First-principles data

Within DFT-r2SCAN, VAu8 (I4/mmm, No. 139) is found to have a shear modulus of 18.2 GPa, a Young's modulus of 52.5 GPa, a Poisson ratio of 0.44, a density of 17.3 g/cm³, a hydrostatic bulk modulus of 146 GPa and a universal anisotropy index of 1.6.
Within r2SCAN+U, V3W2O12 (Pbcn, No. 60) is found to have a volume of 15.9 Å³ per atom.
Within DFT-r2SCAN, La4Ag3Zn (P4/mmm) is found to have a volume of 27.4 Å³ per atom.
TiFe6Ga (P4/mmm, No. 123) was studied in DFT-r2SCAN, where its permittivity at 633 nm (ε1) equals -3.4 and its permittivity at 633 nm (ε2) equals 25.
CrMn2Ru (Fm-3m, No. 225) was studied in DFT-r2SCAN (remark: metallic, and in good metals electrons carry most of the heat), where its bulk over shear modulus equals 1.78, its longitudinal sound speed equals 5.63 km/s, its transverse sound speed equals 3.19 km/s, its mean sound speed equals 3.55 km/s, its Debye temperature equals 441 K and its minimum lattice thermal conductivity equals 1.2 W/(m K).
CuMg6CoO8 (P4/mmm, No. 123) was studied in r2SCAN+U, where its resistivity times mean free path along worst axis equals 714 ×10⁻¹⁶ Ω m² and its spin polarisation of current equals 99 %.
TlZrS2Cl (P2_1/m, No. 11) was studied in r2SCAN+rVV10, where its nearest neighbours (Zr–Cl) equals 2.46 Å, its nearest neighbours (Zr–S) equals 2.52 Å and its nearest neighbours (Tl–Cl) equals 3.19 Å.
Na3NdTb2S6 (C2/m) was studied in r2SCAN shifted to the HSE06 gap (remark: 4f levels left out), where its onset of direct absorption at 1 per μm equals 3.85 eV, its computed onset above band gap equals 0.71 eV, its onset of direct absorption at 10 per μm equals 3.91 eV, its direct absorption at 589 nm equals 0.00 per μm and its efficiency of an ideal solar cell 0.5 μm thick by direct absorption equals 0.2 %.